Task: estimate the vdW-DF-C09 result for Cu2Bi2Al2S3Cl8 (P63/m).
Answer: conduction-band effective mass 0.50 mₑ